amorphous InGaZnO4 of low density (5.53 g/cm³), O atom (bonded to 1 In, 1 Ga and 1 Zn; 3.37 Å from the defect) at interstitial H (charge +1; as a hydroxyl; nearest metals Zn at 2.4 Å, Ga at 2.5 Å, Ga at 2.5 Å, In at 2.6 Å and In at 3.0 Å) by HSE06 on r2SCAN geometries (remark: such values missed their lab check; a learned potential made the glass) → electric quadrupole coupling constant C_Q of the O-17 nucleus 6.26 MHz
amorphous In-Zn oxide (In:Zn = 1:3), O atom (of a hydroxyl; neighbours Zn at 2.16 Å (which has 4 O), In at 2.25 Å (5 O), Zn at 2.26 Å (5 O); H at 0.974 Å; 0.97 Å from the defect) at interstitial H (charge +1; as a hydroxyl; nearest metals Zn at 2.2 Å, Zn at 2.3 Å, In at 2.7 Å, In at 2.8 Å and Zn at 2.9 Å) by r2SCAN meta-GGA (remark: such values missed their lab check; a learned potential made the glass) → electric quadrupole coupling constant C_Q of the O-17 nucleus -5.52 MHz, EFG asymmetry parameter η 0.26
a-InGaZnO (In:Ga:Zn = 4:2:3), O atom (bonded to 2 In and 2 Zn at 2.00 to 2.19 Å), no defects, quench #5 by r2SCAN with semicore states (remark: such values missed their lab check; a learned potential made the glass) → electric quadrupole coupling constant C_Q of the O-17 nucleus 2.50 MHz
non-crystalline In-Ga oxide of metal composition In:Ga = 1:5, O atom (bonded to 1 In and 2 Ga; 2.70 Å from the defect) at an O vacancy holding one H (charge -1; as H on metal; the missing O was bonded to 3 Ga; nearest metals Ga at 1.9 Å, Ga at 2.0 Å, Ga at 2.6 Å, Ga at 3.2 Å and Ga at 3.4 Å) by HSE06 on r2SCAN geometries (remark: such values missed their lab check; a learned potential made the glass; metals trap two of the electrons, and in HSE06 such forms are almost never as stable as charge +1) → electric quadrupole coupling constant C_Q of the O-17 nucleus 5.11 MHz
amorphous In2O3, O atom (bonded to 4 In; 3.28 Å from the defect) at an O vacancy holding one H (charge +1; as H on metal; the missing O was bonded to 4 In; nearest metals In at 1.8 Å, In at 2.6 Å, In at 2.6 Å, In at 3.6 Å and In at 3.6 Å) by HSE06 on r2SCAN geometries (remark: such values missed their lab check; a learned potential made the glass; includes a lasting rearrangement of the glass) → electric quadrupole coupling constant C_Q of the O-17 nucleus -1.87 MHz
a-InGaZnO (In:Ga:Zn = 1:1:2), O atom (bonded to 1 Ga and 2 Zn at 1.87 to 1.90 Å), no defects, quench #6 by r2SCAN with semicore states (remark: such values missed their lab check; a learned potential made the glass) → electric quadrupole coupling constant C_Q of the O-17 nucleus 4.70 MHz
non-crystalline In-Ga oxide of metal composition In:Ga = 1:2, O atom (bonded to 1 In and 2 Ga at 1.86 to 2.16 Å), no defects, quench #1 by r2SCAN meta-GGA (remark: such values missed their lab check; a learned potential made the glass) → electric quadrupole coupling constant C_Q of the O-17 nucleus 5.33 MHz, EFG asymmetry parameter η 0.58
a-InGaZnO (In:Ga:Zn = 1:3:6), O atom (bonded to 1 Ga and 2 Zn at 1.86 to 1.99 Å), no defects, quench #2 by r2SCAN meta-GGA (remark: such values missed their lab check; a learned potential made the glass) → electric quadrupole coupling constant C_Q of the O-17 nucleus 4.27 MHz, EFG asymmetry parameter η 0.29
amorphous In-Ga-Zn oxide (In:Ga:Zn = 10:1:1), O atom (bonded to 3 In; to 4 In without the defect; 2.59 Å from the defect) at interstitial H (charge -1; as a hydroxyl; nearest metals Zn at 2.5 Å, In at 2.6 Å, In at 2.7 Å, In at 3.4 Å and In at 3.6 Å) by LAK on r2SCAN geometries (remark: such values missed their lab check; a learned potential made the glass; it may ionize in a larger cell; metals trap two of the electrons, and in HSE06 such forms are almost never as stable as charge +1; includes a lasting rearrangement of the glass) → electric quadrupole coupling constant C_Q of the O-17 nucleus 3.58 MHz
a-InGaZnO (In:Ga:Zn = 1:1:4), O atom (bonded to 1 In and 3 Zn; 3.32 Å from the defect) at an O vacancy (charge +2; the missing O was bonded to 1 In, 1 Ga and 1 Zn; nearest metals In at 2.3 Å, Zn at 2.5 Å, Ga at 2.7 Å, In at 3.4 Å and In at 3.5 Å) by HSE06 on r2SCAN geometries (remark: such values missed their lab check; a learned potential made the glass; the sign means little, as η is near 1) → electric quadrupole coupling constant C_Q of the O-17 nucleus 2.02 MHz
amorphous In-Ga-Zn oxide (In:Ga:Zn = 5:1:6), O atom (bonded to 1 In, 1 Ga and 1 Zn; to 1 In, 1 Ga and 2 Zn without the defect; 3.69 Å from the defect) at interstitial H (charge -1; as a hydroxyl; nearest metals Zn at 2.3 Å, Zn at 2.4 Å, In at 2.7 Å, In at 2.7 Å and In at 3.1 Å) by r2SCAN meta-GGA (remark: such values missed their lab check; a learned potential made the glass; metals trap two of the electrons, and in HSE06 such forms are almost never as stable as charge +1; includes a lasting rearrangement of the glass) → electric quadrupole coupling constant C_Q of the O-17 nucleus 3.51 MHz, EFG asymmetry parameter η 0.89
non-crystalline In-Zn oxide of metal composition In:Zn = 1:1, O atom (bonded to 4 Zn at 1.94 to 1.97 Å), no defects, quench #1 by r2SCAN with semicore states (remark: such values missed their lab check; a learned potential made the glass) → electric quadrupole coupling constant C_Q of the O-17 nucleus 1.96 MHz